Simulation summary

Formula, Symmetry, System, Method, Density of states at the Fermi level [states/(eV atom)]
Mo, Im-3m, "free-standing 3 nm thick (100) film, 19 atomic layers", RPBE on rescaled r2SCAN geometries, 0.628